Calculated properties

CoPdNi3 (space group Imm2) (uniaxial strain ε = +1.2% along [001]) was studied in EAM (force field), where its strain-induced change in total energy equals 0.543 meV per atom and its longitudinal stress in uniaxial tension (+) or compression (−) equals 1.198 GPa.